{"compound": "α-cristobalite SiO2(101) surface with 4.9 single silanol groups per nm²", "system": "band of the Si-O stretch of OH bonded to Si (the lower in wavenumber of 2 such; one mode per cell) at the reacting site after the step O-SiMe3* + ZnEt2 → O-ZnEt* + SiMe3Et (earlier: SiMe3(NMe2) binds at O-H and loses NMe2 as HNMe2), slab model with a cell area of 1.6 nm²", "method": "r2SCAN+rVV10", "remark": "not checked against measurements; the product may have lower forms", "infrared intensity (per cell, field normal to the surface) [km/mol]": 88}